Simulation summary

CdY$_2$Ag in P4/mmm, No. 123 by PBEsol (remark: without LO-TO splitting) => highest zone-center phonon frequency 144 cm⁻¹
In$_2$Ga$_2$AlAs$_5$ in R3m, No. 160 by HSE06 => mean electron effective mass 0.05 electron masses
Pb$_2$AlNbO$_6$ in P4/mmm, No. 123 by PBEsol => formation energy -2.25 eV per atom
Ga$_2$AlAs$_3$ in P3m1, No. 156 by DD-PBE0 => computed smallest direct gap 1.219 eV
AgGaSnO4 in I-4 by PBEsol (remark: doubtful) => static dielectric constant 10.2
Ga$_2$AlP$_3$ in Pmm2, No. 25 by LDA (remark: doubtful: it includes the strain energy of another functional's geometry) => formation energy -0.46 eV per atom
W$_2$Ru$_3$Al in P4/mmm, No. 123 by r2SCAN => resistivity times mean free path, ρλ (along c) 13.72 10⁻¹⁶ Ω m²
KLiCdO$_2$ in P3m1, No. 156 by vdW-DF-cx => volume 14.7 Å³ per atom
tetragonal Zr₂SiPTe₂ in P-4m2, no. 115 by HSE06+D3(BJ) (remark: without LO-TO splitting) => highest zone-center phonon frequency 393 cm⁻¹
Hf$_3$SSe$_5$ in P3m1, No. 156 by r²SCAN+rVV10 => volume 24.7 Å³ per atom
Zn$_9$Li in P4/mmm, No. 123 by SOGGA => computed band gap 0.00 eV
AgCo$_2$Al$_3$ in P4/mmm, No. 123 by PBEsol+SOC => density of states within about 0.4 eV of the Fermi level 0.475 states/eV per atom
VTaCB in P$\bar{6}$m2, No. 187 by HSE06 => density of states within about 0.2 eV of the Fermi level 0.257 states/eV per atom, mean Fermi velocity 5.556 10⁵ m/s
RuB in P-6m2, +3.6% biaxial strain in the (11-20) plane by PET-OMAD-S (machine-learned potential) (remark: without LO-TO splitting) => highest zone-center phonon frequency 496 cm⁻¹
W$_2$GaC in P6$_3$/mmc, No. 194 by r2SCAN => volume 13.2 Å³ per atom
CsGaPH in P3m1 by DD-RSH-CAM => computed smallest direct gap 2.449 eV
BaSrMo$_2$O$_8$ in Pm, No. 6, +1.6% biaxial strain in the (100) plane, other dimensions held by r²SCAN+SOC => energy relative to the unstrained cell 2.771 meV/atom, mean in-plane stress, positive in tension 1.629 GPa
Mo$_3$Mn$_3$Ir$_3$Si$_2$Ge in Imm2, No. 44 by AM05 (remark: doubtful) => density of states within about 0.4 eV of the Fermi level 0.417 states/eV per atom, spin polarisation near the Fermi level 28.67 %, largest spin moment on one atom 2.635 μB
zinc blende InN, -1.6% biaxial strain in the (001) plane by AM05 => lowest optical phonon at the zone centre (negative if imaginary) 439.6 cm⁻¹
Eu2FeH6 in Fm-3m, +1% biaxial strain in the (001) plane, other dimensions held by PBEsol+SOC => net magnetic moment 1.55 μB per atom
NaAgF$_2$ in P6$_3$/mmc, No. 194 by HSE06 => mean electron effective mass 0.59 electron masses
chalcopyrite CuBS$_2$, +4.5% uniaxial strain along [001] by PET-MAD-S 1.6+D3(BJ) (machine-learned potential) => energy relative to the unstrained cell 10.19 meV/atom, uniaxial stress, positive in tension 5.305 GPa
MgHfNiPd in Cmm2, No. 35 by optB88-vdW => density of states within about 0.4 eV of the Fermi level 0.600 states/eV per atom
Cd3ZnTe4 in R3m by rMS-RPBEl => mean electron effective mass 0.08 electron masses
Ba$_2$ScLiO$_4$ in P4/mmm, No. 123 by LDA => formation energy -3.01 eV per atom
Y$_3$PdAg$_2$ in P$\bar{3}$m1, No. 164 by r2SCAN (remark: doubtful) => Drude plasma energy (in the basal plane) 4.898 eV
BaSi$_6$N$_8$O in Imm2, No. 44, at 9 GPa by r2SCAN (remark: without LO-TO splitting) => highest zone-center phonon frequency 1199 cm⁻¹
CaAlF$_6$ in Fm$\bar{3}$m, No. 225, +1.5% uniaxial strain along [111], other dimensions held by vdW-DF-cx => density of states within about 0.2 eV of the Fermi level 1.443 states/eV per atom, energy relative to the unstrained cell 0.828 meV/atom, uniaxial stress, positive in tension 0.921 GPa
MgScNi$_4$ in F$\bar{4}$3m, No. 216 by vdW-DF-C09 => density of states within about 0.2 eV of the Fermi level 0.820 states/eV per atom
CdZn3O4 in P-4m2, -0.5% uniaxial strain along [001] by HSE06 => volume 12.9 Å³ per atom
LiSrCuCl3F3 in P1 by r²SCAN+D4 (remark: not the ground state; doubtful: the cell and its end members may not have kept one structure) => energy of mixing from LiSrCuF6 and LiSrCuCl6 in the P312 structure 4.464 meV/atom
Y$_2$ScCu$_3$ in P4/mmm, No. 123 by PET-OMAD-S (machine-learned potential) => bulk modulus 78 GPa